Calculated properties

harmonic transition-state theory on RPBE//rev-vdW-DF2 predicts that the bond scission of adsorbed CH3NH2 that gives CH3* and NH2* on Si-terminated C54-type TiSi2(111) has a log10 of the forward rate constant in s⁻¹ (200 °C) of -3.9, a log10 of the forward rate constant in s⁻¹ (300 °C) of -0.8, a log10 of the forward rate constant in s⁻¹ (400 °C) of 1.3, a log10 of the backward rate constant in s⁻¹ (300 °C, per site at unit coverages) of -7.1 and a log10 of the reaction probability per collision from the gas (300 °C) of -16.5.

DD-r2SCAN predicts that iron replacing indium in indium phosphide (net spin moment: 5 μB for charge 0, 4 μB for charge -1) (remark: this level is far from its measurements) has a mass-weighted displacement ΔQ between the charge states (0/-1) of 1.29 amu^½ Å and a largest displacement of an atom between the charge states (0/-1) of 0.03 Å.

r2SCAN+rVV10 predicts that one Fe atom on free-standing graphene with a six-atom hole (one ring) whose 6 rim atoms are replaced by O (where it lands) (remark: this method missed its lab check) has a distance from the sheet's mid-plane of 0.08 Å.

PBE0-D3(BJ)//ωB97X-D3(BJ) gives the gas-phase ion-pair formation e⁻ + Mo(CO)(PH3) → Mo(CO)⁻ + PH3⁺ + e⁻ (remark: not checked against measurements; a ground state's spin is unsure; the neutral has a lower form) a thermochemical threshold energy at 0 K of 10.13 eV.

r2SCAN+rVV10 predicts that the reaction H2O(g) → O(surface) + H2(g) on O/Al(111) with 10.9 O atoms nm⁻² adsorbed on the originally clean surface (cell area 0.83 nm²) (remark: this method missed its lab check) has a mean reaction energy (from zero up to this coverage) of -2.50 eV.

detailed balance with unit sticking on optB88-vdW//rev-vdW-DF2 gives Rh(hfac)(CO)2 adsorbed on Rh(111) (hfac: hexafluoroacetylacetonate) (remark: the same calculation in rev-vdW-DF2 missed its lab check on binding energies) a log10 of the desorption rate constant in s⁻¹ (200 °C) of -16.9, a log10 of the desorption rate constant in s⁻¹ (300 °C) of -10.5 and a log10 of the desorption rate constant in s⁻¹ (400 °C) of -6.1.

HSE06 on r2SCAN geometries gives a Ga atom (bonded to 4 O; 3.93 Å from the defect) at an O vacancy holding one H (charge +1; as H on metal; the missing O was bonded to 2 Ga and 1 Zn; nearest metals Ga at 1.7 Å, Zn at 1.9 Å, Ga at 2.1 Å, Ga at 2.9 Å and In at 3.5 Å) in amorphous multicomponent oxide with In, Ga and Zn cations in a mole ratio of 1:3:2 (remark: such values missed their lab check; a learned potential made the glass) a quadrupole coupling C_Q of ⁷¹Ga of -17.8 MHz.

r2SCAN meta-GGA gives an O atom (bonded to 2 In and 2 Zn; 1.81 Å from the defect) at interstitial H (charge +1; as a hydroxyl; nearest metals Zn at 2.3 Å, Zn at 2.5 Å, In at 2.5 Å, In at 2.6 Å and In at 2.8 Å) in amorphous InGaZnO4 (a-InGaZnO4) (remark: not checked against measurements; a learned potential made the glass; without the cell's charged background, about 0.2 eV higher per unit of positive charge; with the core hole its sign may differ) an initial-state O 1s binding-energy shift (relative to its element's mean in the defect-free film) of -0.33 eV and an initial-state O 1s binding-energy shift (relative to the same atom without the defect) of 0.13 eV.